Simulation summary

With optPBE-vdW, we obtain for gold incorporated on the ruthenium sublattice in ScHfRuNi (F-43m) (1 in 8) (remark: doubtful: it includes the strain energy of another functional's geometry) a substitutional energy of 0.5 eV.
With r2SCAN+D3(BJ)-ATM+SOC, we obtain for Ca substituting for Ba (site 1 of 2) in Ba3LaTe4 (Cmmm) (1 in 12) a density of states within about 0.4 eV of the Fermi energy of 0.449 states/eV per atom.
With BLYP, we obtain for the (001) surface of Ni2SeTe2 (P-1) (9.9 Å film) a density of states within about 0.2 eV of the Fermi energy of 0.694 states/eV per atom.
Calculations on Li₉BiSb₂ (Immm) with HSE06 yield a ΔE_f of -0.7 eV/atom.
Calculations on germanium incorporated on the indium sublattice in chalcopyrite silver indium telluride (25% Ge) with HSE06 yield a computed energy gap between occupied and unoccupied states of 0.000 eV.
Calculations on AgAl (P2₁/m) with PET-OMat-S (machine-learned potential) yield a ΔE_f of -0.1 eV/atom.
Calculations on Ca2Pd3Sb (P63/mmc) with r2SCAN+SOC yield a density of states within about 0.4 eV of the Fermi energy of 0.471 states/eV per atom.
With HSE06, we obtain for the (11-20) IrPtTe₆ surface (R-3) (13.1 Å film) (remark: doubtful: it includes the strain energy of another functional's geometry) a surface energy per unit area of 0.5 J m⁻².
With SOGGA11, we obtain for Y₂PtZn₅ (P2₁/m) a density of states within about 0.4 eV of the Fermi energy of 0.494 states/eV per atom.
Calculations on tin incorporated on the zirconium sublattice (site 1 of 3) in Zr₃SSe₅ (P3m1) (1 in 12) with optB88-vdW yield a computed energy gap between occupied and unoccupied states of 0.000 eV.
With PBEsol, we obtain for the (110) Sc₂RuNi surface (Fm-3m) (4.4 Å film) a surface energy per unit area of 1.7 J m⁻².
Calculations on K2Sr2STe2 (Immm) with r2SCAN yield a ΔE_f of -1.6 eV/atom.